Crystal	Symmetry	System	Theory	Remark	Result
ordered Na1.5Li0.5O	Ibam, #72	-	r2SCAN	-	average volume per atom 12 Å³/atom
NaBa23W7TcO48	F-43m	-	r²SCANh	-	formation energy from the elements -2.8 eV per atom
LiSc2Ti2N5	P41, #76	-	HSE06	-	energy above the lowest-energy combination of other phases 21 meV atom⁻¹
Hg2GeTe3Se	P-4, #81	-	r2SCAN	-	net magnetic moment μ 0.0 μB per atom
GaNHF	P-3m1, #164	-	HSE06+D3	-	calculated band gap Eg 4.1 eV
TiMo3C4	R3m, #160	-	r2SCAN	-	net magnetic moment μ 0.0 μB per atom
Na2Sr4Be5Si5	R3m, #160	-	r²SCAN+rVV10	-	D_calc 2.87 g cm⁻³; energy above the lowest-energy combination of other phases 99 meV atom⁻¹; E_coh 3.58 eV per atom; DOS at EF 0.19 per eV per atom
Ti3WC4 (100)	Cmmm, #65	-	r2SCAN	-	specific surface energy 1.7 J/m2
Mg3Co2Ga7	C2/c, #15	-	r2SCAN	-	formation energy from the elements -0.2 eV per atom
TiVC2	P63/mmc, #194	-	r2SCAN	-	largest local moment 0.45 μ_B; magnetic polarization J 0.19 T; absolute spin polarisation at the Fermi level 37 %; energy advantage of parallel spin alignment over the best alternative arrangement 5 meV per magnetic atom
Cs2Rb3Na2Ag8V5O20	I-42m, #121	-	r²SCAN+rVV10	or more	largest principal effective mass of holes 50 m₀
Zr5CTe3	Pnma, #62	-	PBEsol	-	D_calc 6.01 g cm⁻³; energy above the lowest-energy combination of other phases 105 meV atom⁻¹; DOS at EF 0.75 per eV per atom
Y3O3(O2)2	Cm, #8	-	r²SCAN+rVV10	-	average volume per atom 13 Å³/atom
Nb6Ni16Ge3As4	I4/mmm	interstitial C	r2SCAN	-	binding energy of a single interstitial C atom 2.60 eV; effective volume of one added carbon atom 1.2 Å3
Mn4Co4Rh4SnSb3	P4mm, #99	-	r2SCAN	-	D_calc 9.71 g cm⁻³; energy above the lowest-energy combination of other phases 38 meV atom⁻¹; E_coh 4.38 eV per atom; DOS at EF 0.21 per eV per atom
D019 Fe3Sn	P63/mmc	-	r2SCAN	-	shear modulus 52 GPa; Young's modulus of elasticity 136 GPa